Formula; Space group; Case; Theory; Remark; Isotropic component of the ¹⁷⁷Hf hyperfine tensor [MHz]; Axial part (A∥ − A_iso)/2 of the ¹⁷⁷Hf hyperfine tensor [MHz]
m-hafnium oxide; -; defect pair of Hf-site Ta and Hf-site La (Ta_Hf–La_Hf), charge +1, spin 1/2, about C1 symmetry, nucleus: Hf with 7 O at 2.02 to 2.49 Å, 2.04 Å from the atom with the most spin; DD-PBE0 on HSE06 geometries; the isotropic part lacks core polarization; -21.1; -0.93
HZO (HfZrO4); Pc, No. 7; defect pair of Hf-site Ta and Zr-site La (Ta_Hf–La_Zr), polar orthorhombic phase, Hf and Zr in alternate (001) planes, charge +1, spin 1/2, about C1 symmetry, nucleus: Hf with 7 O at 2.01 to 2.33 Å, 2.08 Å from the atom with the most spin; PBEsol on HSE06 geometries; "a lower, rearranged state exists; the isotropic part lacks core polarization"; -16.1; -0.79